Computed values

Q: What does DFT-HSE06 give for Pt-substitutional Ru in freestanding ML 1T-PtSe2 (remark: such sites, shapes and spins missed their lab check)?
A: The dNN(Ru–Se), q = -1 is 2.51 Å, the Bader net charge on ruthenium in charge state -1 is 0.59 e, the M_tot (spin only, q = -2) is 0.0 μB, the dNN(Ru–Se), q = -2 is 2.49 Å and the Bader net charge on ruthenium in charge state -2 is 0.41 e.

Task: estimate the r²SCAN+rVV10 result for Ru_As in monoclinic arsenic triselenide [P2_1/c] (occupying 4e with 3 Se neighbours at an average 2.42 Å) (remark: this charge state isn't settled).
Answer: minimum Ru–Se interatomic distance in charge state -3 2.46 Å and off-center displacement of Ru (charge state -3) 0.28 Å